Simulation summary

We ran v2-sregTM on a (100) film of Ta2WMn (about 9 Å thick ({110} on the underlying cubic axes)) and found that its DOS near E_F (about ±0.2 eV) is 0.805 states/eV per atom.

When Pd6Zn2B(111) surface in Fm-3m (t_film = 4.6 Å) is calculated with r²SCAN+D3(BJ)-ATM (remark: doubtful), the DOS near E_F (about ±0.2 eV) is 0.406 states/eV per atom.

We ran DFT-PBEsol on Ba2PdO3(001) surface in Immm (t_film = 13.2 Å) and found that its DOS near E_F (about ±0.2 eV) is 0.147 states/eV per atom.

When Y2PtSi(010) surface in Amm2 (t_film = 7.9 Å) is calculated with DFT-PBEsol, the DOS near E_F (about ±0.2 eV) is 0.858 states/eV per atom.

We ran PBEsol+D3(BJ) on MgGa2(110) surface in I4/mmm (t_film = 4.3 Å) (remark: doubtful) and found that its DOS near E_F (about ±0.2 eV) is 0.482 states/eV per atom.

When rock-salt YSe(001) surface (t_film = 14.2 Å) is calculated with DFT-PBEsol, the DOS near E_F (about ±0.2 eV) is 0.445 states/eV per atom.

We ran WC on BaCu2Al in R-3m and found that its DOS near E_F (about ±0.2 eV) is 0.520 states/eV per atom and its ⟨v_F⟩ is 5.751 10⁵ m/s.

When Cu2Sb-type MnAlGe(100) surface in P4/nmm (t_film = 9.6 Å) is calculated with DFT-PBEsol, the DOS near E_F (about ±0.2 eV) is 0.565 states/eV per atom, the DOS spin polarization near E_F is -13.86 % and the maximum spin magnetic moment on a single atom is 2.524 μ_B.